Calculated properties

Q: What does DFT (r2SCAN) give for the (100) surface plane of BaScAu intermetallic [P4/nmm] (7.2 Å film)?
A: The vacuum work function is 2.55 eV.

Q: What does hybrid DFT (HSE06) give for the (010) surface of Mg2Pb2Se3Te [P1] (4.2 Å film)?
A: The computed electronic band gap is 2.77 eV.

Task: estimate the hybrid DFT (HSE06) result for Si substituting for As in chalcopyrite CdGeAs2 [I-42d] (1 in 16) (remark: doubtful: it includes the strain energy of another functional's geometry).
Answer: substitution energy E$_{sub}$ 1.68 eV

Q: What does r2SCAN+rVV10 give for a neutral Sb-on-Se antisite (site 1 of 2) in Ge3Sb2Se2Te4 [Cm] (33-atom cell)?
A: The average nearest-neighbor outward relaxation at the defect site is 0.026 Å and the largest displacement of a host atom is 0.062 Å.

Q: What does DFT (r2SCAN) give for neutral antisite Ti on the Al sublattice (Ti$_\text{Al}$) (site 2 of 2) in Al$_4$TiGeO$_{10}$ [Amm2] (48-atom cell)?
A: The total magnetic moment per cell is 1 μ_B and the maximum local spin moment is 0.460 μ_B.

Task: estimate the DFT (r2SCAN) result for a neutral C vacancy in Sc4C2F [R-3m] (28-atom cell, from the pure elements).
Answer: defect formation energy 2.67 eV

Task: estimate the DFT-PBEsol result for palladium cobalt nickel germanide (Pd$_2$CoNiGe$_2$) [P$\bar{4}$m2].
Answer: average volume per atom 13.2 Å^3/atom

Task: estimate the DFT-PBEsol result for titanium bismuth antimonide (Ti$_4$Bi$_3$Sb) [R3].
Answer: average volume per atom 20.5 Å^3/atom

Task: estimate the DFT-PBEsol result for a neutral Ge-on-W antisite (next to 3 Ge and 7 Si) in W3Mo2GeSi9 [Fmm2] (45-atom cell).
Answer: density of states N(E) averaged over approximately E$_F$ ± 0.4 eV 0.209 states/eV per atom

Task: estimate the DFT (r2SCAN) result for cesium potassium sodium iodide (Cs$_2$KNa$_3$I$_6$) [Cm].
Answer: mass per unit volume 3.672 g/cm3, mean nearest-neighbor separation 3.384 Å, unit-cell edge length a 26.21 Å, b 4.875 Å, unit-cell parameter c 8.490 Å and lattice parameter β (conventional cell) 108.8 degrees

Task: estimate the DFT (r2SCAN) result for an In-on-Ta substitution (In$_\text{Ta}$) in rock-salt TaC [Fm$\bar{3}$m] (1 in 27).
Answer: density of states N(E) averaged over approximately E$_F$ ± 0.4 eV 0.270 states/eV per atom

Task: estimate the DFT (r2SCAN) result for CaPdNiAl5 [Imm2].
Answer: average volume per atom 17.4 Å^3/atom

Task: estimate the r2SCAN+D3(BJ) result for the (10$\bar{1}$0) surface plane of BaPdIn intermetallic [P$\bar{6}$2m] (13.4 Å film) (remark: doubtful).
Answer: density of states N(E) averaged over approximately E$_F$ ± 0.2 eV 0.546 states/eV per atom

Q: What does DFT-PBEsol give for the (001) surface plane of zirconium molybdenum silicide (Zr$_2$MoSi$_6$) [C222] (13.4 Å film)?
A: The computed electronic band gap is 0.00 eV.

Task: estimate the DFT-PBEsol result for a neutral As vacancy defect (Vac$_\text{As}$) (next to 4 Al) in Ga$_2$Al$_4$As$_3$Sb$_3$ [P3m1] (48-atom cell, from the pure elements).
Answer: defect formation energy 3.27 eV

Task: estimate the DFT-PBEsol result for the (110) surface of MnSn4Te5 [I4] (13.8 Å film) (remark: not the ground state).
Answer: computed electronic band gap 0.32 eV